Computed values

Within r2SCAN meta-GGA, Mg3ZnO4 (Pm-3m) is found to have a calculated band gap of 3.05 eV. Within DFT (PBEsol), InAl2GaAs3Sb (Cm, no. 8) (ordering with Cm symmetry, 54% of pairs unlike) (remark: doubtful: it relaxed to a cell whose proportions differ from the given one's by over 8%) is found to have a calculated band gap of 0.52 eV.